Calculated properties

With r²SCAN, we obtain for a (11-1)-oriented MnFeSi$_2$ surface (P2$_1$) a surface formation energy of 2.0 J m⁻².

Calculations on MnCo2Ga3 (P4/mmm) with r²SCAN with spin-orbit coupling in second variation yield a μ$_{orb}$ of the most magnetic atom (r2SCAN) of 0.005 μB.

With r²SCAN+U, we obtain for V$_3$MoO$_6$ (R3) a bulk modulus B$_0$ of 216 GPa.

Calculations on the (110) surface of Co2AlSi (Fm-3m) with r²SCAN yield a vacuum work function of 4.8 eV.